Simulation summary

F-terminated amorphous Al2O3 (7.2 F nm⁻²), surface Al atom (bonded to 4 O and F, and to O of the adsorbate; 1.7 Å below the adsorbate-free surface's top heavy atom) beside intact adsorbed acetic acid, 0.90 nm⁻² coverage | r²SCAN+rVV10 (remark: one small patch, and a learned potential made the glass; the surface is metastable, as it has a lower form) | minimum Al–O bond length 1.83 Å | largest bond length d(Al–O) 2.15 Å | Al–F bond length 1.84 Å | bond length between surface Al and adsorbate O 1.87 Å